Calculated properties

Within r2SCAN meta-GGA, Eu₃B₂N₄ (Immm) is found to have a density of 6.67 g/cm³, an energy above competing phases of 18 meV/atom, a cohesive energy of 5.51 eV/atom and a states at Fermi level of 0.69 per eV per atom. Nb₂I₆Cl (P1̄) was studied in r2SCAN+D4, where its density equals 5.30 g/cm³ and its energy above competing phases equals 39 meV/atom.